Simulation summary

[harmonic transition-state theory on rev-vdW-DF2] reaction SiIOC(CH3)(CHC(CH3)(O))* → acac* + SiI* on Sc/Si-terminated ScSi(010) (axes c < a < b), acac: acetylacetonate (remark: this method missed its lab check on barriers; close to its periodic image, so may depend on the cell's size; the path may rise further; the barrier may be far too high, as the path may not begin at the reactant's lowest pose; only an estimate, as no saddle converged; further bonds break past the saddle): log10 of the forward rate constant in s⁻¹ (200 °C) = 3.2, log10 of the forward rate constant in s⁻¹ (300 °C) = 4.8, log10 of the forward rate constant in s⁻¹ (400 °C) = 6.0, log10 of the backward rate constant in s⁻¹ (300 °C, per site at unit coverages) = -2.4